Computed values

Q: What does rev-vdW-DF2 give for Co(CH2CHCH2)(CO)3 adsorbed on Co/Si-terminated CoSi(100) precovered with 6.4 Cl per nm² (1.56 nm² cell) (remark: the surface itself rearranges; the layer rearranges into a higher form than its reference, and a lower one may exist)?
A: The maximum C–O bond distance in the adsorbate is 1.25 angstrom.